Sr2Pb3 (P4/mbm), cell and coordinates from the r²SCAN meta-GGA by PBEsol + Boltzmann transport with a constant mean free path (remark: the same calculation in r2SCAN missed its lab check) => apparent carrier concentration from the magnitude of the mean Hall coefficient at 295 K 1.38 ×10²² cm⁻³, μH/λ at 295 K (mean free path λ in nm) 2.08 cm² V⁻¹ s⁻¹
bare Mo(110), C atom (in C3H9Si; bonded to 3 H and Si) of the adsorbed product of the step SiMe3(NMe2) → SiMe3* + NMe2*, coverage 0.89 per nm² by r2SCAN ΔSCF on r2SCAN+rVV10 geometries (remark: its lab check passed, but had no case like this; the product may have lower forms) => C 1s core-level binding energy relative to EF (calibrated against one experimental peak) 283.96 eV
otherwise Br-terminated Si(001)-(2×1), reaction SiH2Cl2(g) → SiHCl2* + H* (dissociative adsorption) at the two atoms of one dimer (bare Si and bare Si), 2.36 nm² slab cell by HSE06-D3(BJ)//r2SCAN+rVV10 with a ωB97M-V cluster correction (remark: not checked against measurements) => energy of adsorption before reaction, with negative values for bound states -0.83 eV, reaction energy relative to the separated reactants -2.29 eV
amorphous TiO2 with 4.1×10¹⁴ OH/cm², bis(ethylbenzene)molybdenum adsorbed, lateral cell area: 1.46 nm² by r2SCAN+rVV10 (remark: an electron probably moves on adsorption; one patch of a glass that a learned potential made; the adsorbed molecule is an ion) => nearest-neighbour distance from the molecule's H to surface Ti 3.05 Å, net Bader charge on the adsorbed molecule 0.83 e
single Ag atom on freestanding monolayer 1H-TaS2 with an O_S substitutional defect in the upper face by RPBE on rev-vdW-DF2 geometries (remark: the same calculation in r2SCAN+rVV10 missed its lab check) => E_bind at the most favourable binding site, free-atom reference, positive when bound 1.43 eV, transition-state energy relative to the isolated atom, for passage through the sheet 2.65 eV, energy of the lowest-energy site referenced to the adatom on the pristine sheet -0.08 eV, energy at the through-sheet saddle point with respect to an adatom on the defect-free sheet 4.01 eV
V_O in amorphous In-Ga-Zn-O (In:Ga:Zn = 1:3:2 at. ratio), 168-atom model no. 3 by HSE06 + transition-state theory with r2SCAN prefactors (remark: a learned potential made the glass; not checked against measurements) => log10 D (cm²/s) at 100 °C, q = +2 -18.7, log10 D (cm²/s) at 200 °C, q = +2 -15.1, log10 D (cm²/s) at 300 °C, q = +2 -12.8, log10 D (cm²/s) at 400 °C, q = +2 -11.2
copper impurity at the CSL Σ9 (221)[1-10] symmetric tilt boundary in fcc rhodium, Rh-site substitution, d = 2.4 Å from the GB plane, GB area per solute 0.87 nm² by DFT (r2SCAN) (remark: this method missed its lab check) => segregation energy from substitutional solution in bulk rhodium (negative when the solute is bound) -0.08 eV
breaking of the Si-N bond of the SiN_x model cluster Si(NH2)3-NHSiF3 by the HF/H3O⁺ pair in water, with 3 extra water molecules treated explicitly, 1 mol L⁻¹ preassembled etchant, via an associative pathway by ωB97M-V/SMD//B3LYP-D4 (remark: this method missed its lab check; in ωB97M-V/SMD it lies below a neighboring minimum, so is no barrier from that side) => ΔG‡ of TS2 (2 H transfers) measured from the separated reactants at 25 °C -36.1 kJ/mol
N DB with two Si back bonds near the Si3N4/(111) Si interface, 3.1 Å deep in a-Si3N4, measured from interface 2 by TASK (remark: one site in one model; one charge is only metastable; the same calculation in HSE06 missed its lab check) => ε(0/-1) − E_VBM, Si -1.00 eV
polar orthorhombic (Pca21) Hf0.5Zr0.5O2 with Ce on 6.25% of the cation sites, stress-free, one Hf15Zr15Ce2O64 SQS, most favourable unconstrained ferroelectric reversal path identified in a cell of 32 f.u. by DFT-PBEsol (remark: not checked against measurements; its saddle is one of uniform reversal) => ferroelectric switching barrier 45.5 meV per formula unit
free-standing (011) slab of polar orthorhombic (Pca21) HfO2 with 8 cation layers, 1×2 slab, polar c axis, 3 added F⁻ at the positive face and as many F on O sites at the negative face per 74 Å² cell by r2SCAN+rVV10 (remark: the same calculation in HSE06 missed its lab check; it may have no barrier to the lower form; only metastable; the k-mesh can miss a band edge) => ionization energy from the bulk VBM at the positive polar surface 7.65 eV, depth of the bulk valence band maximum below the vacuum level of the negative polar face 7.03 eV
isolated system of one neutral boron atom and one neutral gallium atom, lowest-energy state found, ratio of the interatomic potential to the unscreened nuclear repulsion by scalar-relativistic r2SCAN (remark: not checked against measurements) => ratio of the interatomic potential to the unscreened nuclear Coulomb repulsion at 1.4 Å 0.00197, ratio of the interatomic potential to the unscreened nuclear Coulomb repulsion at 1.5 Å 0.000614, ratio of the interatomic potential to the unscreened nuclear Coulomb repulsion at 1.6 Å -0.000373, ratio of the interatomic potential to the unscreened nuclear Coulomb repulsion at 1.8 Å -0.00153
bare Ru(0001), dichlorobis(cyclopentadienyl)hafnium adsorbed on a full inhibitor layer of bis(dimethylamino)dimethylsilane (bound by SiMe2(NMe2)2 → SiC6H17N2* + ½ H2; 1.9 per nm²), 1.57 nm² cell by transition-state theory on rev-vdW-DF2//r2SCAN+rVV10 (remark: not checked against measurements; with estimated vibrations) => log10 of the rate constant for non-dissociative desorption in s⁻¹ at 150 °C 12.2
Ru(CO)3 + N2H4 → Ru(NH2)2(CO)3 (gas phase, oxidative addition) by ωB97M-V//ωB97X-D3(BJ) (remark: this method missed its lab check on activation energies; spin-contaminated; a lower saddle may exist) => enthalpy of the singlet transition state relative to the separated reactants at 298 K -0.9 kJ/mol
O interstitial in amorphous In-Zn-O (In:Zn = 1:2), at a site where it rests at charge 0 as a peroxide ion, with O bonded to Zn at 1.97 Å, Zn at 2.08 Å, and O bonded to In at 2.13 Å, In at 2.23 Å, Zn at 2.42 Å, Fermi level at the conduction band minimum, against ½O2 by DD-PBE0 (remark: a learned potential made the glass; not checked against measurements, and a related check on crystals missed; one site in one model) => E_f (q = 0) 1.14 eV, E_f (q = -2) -0.25 eV
amorphous Si3N4 surface with 4.3 NH2 nm⁻² and 4.3 NH nm⁻², reaction N-H* + MoO2Cl2 → N-MoO2Cl* + HCl at a full inhibitor layer of HCOOH (bound by HCOOH + NH2* → CHO2* + NH3; 4.3 per nm²), lateral cell area: 1.16 nm² by HSE06-D3(BJ)//r2SCAN+rVV10 (remark: not checked against measurements; an unconfirmed saddle; its edge-sharing tetrahedra may be unusually reactive; one patch of a glass that a learned potential made; the slab has a lower form) => ΔE‡ relative to the separated reactants 0.07 eV, activation energy Ea referenced to the adsorbed state 1.16 eV
CH3F* dissociation into CH3* and F* on the Si-terminated C49-TiSi2(021) surface (a < c < b) by rev-vdW-DF2 => length of the breaking C-F bond in the transition state 1.83 Å, ν‡ (magnitude of the imaginary frequency, fixed slab) 368 cm⁻¹, net QTAIM charge on the adsorbate in the transition state -0.40 e, ZPVE correction to the forward barrier height -0.09 eV
wurtzite ZnO (P63mc), C on Zn's site, charge +2, C relaxed off the site, no free-carrier scattering, 1e20 defects/cm³ by r2SCAN + T-matrix and Boltzmann transport (remark: this method missed its lab check on dopants that give free carriers; rough, as an atom is too loosely held to be harmonic) => mean phonon-defect scattering rate at 1.5 THz (mass perturbation only) 0.51 ns⁻¹, mean phonon-defect scattering rate at 2 THz (mass perturbation only) 1.5 ns⁻¹, mean phonon-defect scattering rate at 3 THz (mass perturbation only) 11 ns⁻¹, mean phonon-defect scattering rate at 4 THz (mass perturbation only) 30 ns⁻¹
CaF2 (Fm-3m), S on F's site by r2SCAN with HSE06 band edges (remark: the host's gap may be too narrow; this method missed its lab check) => ε(+/0) − Ev 3.66 eV, Ec − ε(+/0) 5.79 eV, ε(0/-) − Ev 4.84 eV, Ec − ε(0/-) 4.61 eV
NH-terminated TiN(111) (a full NH monolayer on the sites of the next N layer), reaction N-H* + HfCl4 → N-HfCl3* + HCl, lateral cell area: 0.93 nm² by optB88-vdW//r2SCAN+rVV10 (remark: r2SCAN+rVV10 missed its lab check on barriers) => activation energy Ea referenced to the adsorbed state 0.41 eV, ΔE‡ relative to the separated reactants -1.02 eV
CH3C(a) → CH2C(a) + H(a) on the Ni(111) facet by harmonic transition-state theory on optB88-vdW//rev-vdW-DF2 (remark: the same calculation in rev-vdW-DF2 missed its lab check on barriers) => log10 of the forward rate coefficient in s⁻¹ at 200 °C 3.2, log10 of the forward rate coefficient in s⁻¹ at 300 °C 4.8, log10 of the forward rate coefficient in s⁻¹ at 400 °C 6.0, log10(k_rev/s⁻¹) at 300 °C, per site at unit coverages 7.0
missing O atom near the interface of SiO2 with 4H-SiC(1-100), 2-coordinated site (all Si) in amorphous SiO2, 5.5 Å away from interface 2 by TASK (remark: one site in one model; shallow levels aren't counted) => trap charge state in equilibrium with EF at Ev of 4H-SiC 2 e, thermodynamically stable charge state with the Fermi level at the 4H-SiC CBM 0.00 e
the gas-phase silylation Nb(CH3)3Cl2 + SiH4 → Nb(SiH3)(CH3)3Cl + HCl by ωB97X-D3(BJ) => entropy of activation at 298 K and 1 bar (singlet pathway, from separated reactants) -144.7 J/(mol K), zero-point vibrational energy contribution to the enthalpy of activation from separated reactants along the singlet path 2.0 kJ/mol
clean W(110), reaction HfCp(NMe2)3 → C11H22HfN3* + H* (by C-H scission; HfCp(NMe2)3 = (cyclopentadienyl)tris(dimethylamido)hafnium) at a full inhibitor layer of butanal (bound by butanal → C4H7O* + ½ H2; 4.0 per nm²), lateral cell area: 1.48 nm² by r2SCAN+rVV10 => Bader partial charge on the reacting W atom in the transition-state structure 0.09 e, Bader partial charge on the reacting C atom in the transition-state structure 0.54 e, Bader partial charge on the reacting H atom in the transition-state structure -0.29 e
gaseous Ag(PH3), name: (phosphine)silver by CCSD(T)//ωB97X-D3(BJ) (remark: not checked against measurements) => vertical IP 5.93 eV, AIE 5.85 eV, electron affinity (vertical) 0.65 eV, electron affinity (adiabatic, anion in loosely held pieces) 1.26 eV, vertical photodetachment energy of the anion (loosely associated fragments) 1.41 eV
methylated amorphous SiO2 (a model of SiOCH), with 2.8 Si-CH3 and 1.4 OH per nm², reaction C4H11O3Si* + H* → C4H10 + H2O3Si* at a full inhibitor layer of butyltrihydroxysilane (bound by Si(nBu)(OH)3 → SiC4H11O3* + H*; 2.8 per nm²), 1.45 nm² cell by transition-state theory on ωB97M-V//r2SCAN+rVV10 (remark: r2SCAN+rVV10 missed its lab check on layers' densities and losses; one patch of a glass that a learned potential made; the slab may have a lower form) => log10 of net reaction events per site per second at 150 °C, disregarding competing reactions -17.4, log10 of net reaction events per site per second at 250 °C, disregarding competing reactions -11.6, log10 of net reaction events per site per second at 350 °C, disregarding competing reactions -7.7, log10 of net reaction events per site per second at 450 °C, disregarding competing reactions -4.9
gas-phase reaction TeH(NEt2) → Te + HNEt2 by transition-state theory on r2SCAN-D4//PBE0-D3(BJ) (remark: not checked against measurements; the products need a change of spin) => log10 k_uni (s⁻¹) in the high-pressure limit at 200 °C -0.4, log10 k_uni (s⁻¹) in the high-pressure limit at 300 °C 2.0, log10 k_uni (s⁻¹) in the high-pressure limit at 400 °C 3.6
tin-doped SiGe (F-43m) with a dopant concentration of 8.7×10²⁰ atoms/cm³ (3.7% of the germanium replaced), periodically doped ordered alloy, neutral impurities, r2SCAN cell parameters from before doping, excluding SOC by LAK on r2SCAN geometries (remark: not checked against measurements) => VBM shift upon doping, with host-core alignment 0.040 eV, VBM spectral weight 98 %, projection of the VBM state onto Sn 4.6 %, CBM shift upon doping, with host-core alignment 0.005 eV, spectral weight PKm(k) of the conduction band edge state 99 %, Sn contribution to the conduction band minimum 2.2 %
gas-phase reaction Cu(dmap)2 → Cu(CH3N(CH3)CH2CHO)(dmap) + CH3, dmap: 1-dimethylamino-2-propoxide by a collision-limit estimate on ωB97M-V//PBE0-D3(BJ) with Lindemann falloff (remark: not checked against measurements; a species has a lower, rearranged form) => log10(k_max / s⁻¹) at 300 °C in 100 Pa N2, with k_max an upper bound on the rate constant -5.3
clean (001) surface of germanium with 2×1 periodicity, reaction BH3(g) → BH2* + H* (dissociative adsorption; BH2 goes to the Sn atom and H to the Ge atom) at the two atoms of one dimer (bare Ge and bare Sn), 2.56 nm² slab cell by r2SCAN+rVV10 (remark: not checked against measurements) => reaction energy relative to the separated reactants -1.21 eV
gas-phase dissociation iPrNH2 → CH3CHNH2 + CH3, parent molecule: isopropylamine by B2GP-PLYP-D3(BJ)//ωB97X-D3(BJ) (remark: not checked against measurements) => ΔE_diss(0 K) 3.37 eV
amorphous MoO3 surface bearing 4.1 OH groups per square nanometer, a model of the native oxide on Mo metal, reaction O-H* + Hf(NMe2)4 → O-Hf(NMe2)3* + HNMe2 (Hf(NMe2)4 = tetrakis(dimethylamido)hafnium) at a full inhibitor layer of (dimethylamino)trimethylsilane (bound by SiMe3(NMe2) + H* → SiC3H9* + C2H7N; 2.7 per nm²), lateral cell area 1.46 nm², under 10 Pa of gas by transition-state theory on r2SCAN+rVV10 (remark: not checked against measurements; a surface atom is drawn up, over an unknown barrier; from a constrained structure, not a true saddle; may be too low, as electrons probably enter the slab's coarsely sampled conduction band; one patch of a glass that a learned potential made; the top may be a constrained point on the way into the layer; with estimated vibrations) => kB T² d ln k/dT for the reaction from the adsorbed state at 250 °C 0.75 eV, log10 of the pre-exponential factor for the reaction from the adsorbed state in s⁻¹ at 250 °C 11.8, log k (base 10, k in s⁻¹) for the surface reaction from the adsorbed state at 250 °C 4.5, log10 of the back-reaction rate constant in s⁻¹ at 250 °C -1.2, log10 of the reactive sticking coefficient at 250 °C -7.9